Calculated properties

compound & symmetry & experiment & functional & formation energy [eV/atom] \\
\hline
Hf3ZrSi2N2 & Pm & - & DFT-PBE & -1.15 \\
cubic LaAlO3 & Pm-3m & La2Al2O6 (R-3c): formation enthalpy -3588 kJ/mol (298 K) & MACE-MPA-0 (machine-learned potential) & -3.46 \\